First-principles data

| Formula | Symmetry | Theory | Electron effective mass [m_e] |
|---|---|---|---|
| Ni2In-type calcium difluoride | - | r2SCAN meta-GGA | 0.65 |
| KAmNb4O12 | Amm2 | r2SCAN meta-GGA | 10.00 |
| Ba2MgNpO6 | Fm-3m | r2SCAN meta-GGA | 24.00 |
| K2CeMgTe4 | P2/m | r2SCAN+rVV10 | 47.00 |
| NaDyNiWO6 | P21 | r2SCAN+U | 11.00 |
| CsRb2OsO4 | I-4m2 | r2SCAN meta-GGA | 8.30 |
| Sr2ZnF6 | Cmce | r2SCAN meta-GGA | 0.65 |
| Na4PdGeO6 | C2 | r2SCAN meta-GGA | 4.10 |
| RbTlSnS3 | Cmcm | r2SCAN+rVV10 | 0.59 |
| strontium magnesium diphosphate | P21/c | r2SCAN meta-GGA | 0.50 |
| Ti2Sn(PO4)3 | R-3c | r2SCAN+U | 9.00 |
| IrHCl4 | C2/c | r2SCAN+rVV10 | 2.20 |
| NaCe2TaO6 | P21/c | r2SCAN+U | 4.10 |
| K2Tl2ZnF6 | C2/m | r2SCAN meta-GGA | 0.92 |
| iron tribromide | P1 | r2SCAN+U+rVV10 | 8.30 |
| Sr3B2Se6 | C2/c | r2SCAN+rVV10 | 1.80 |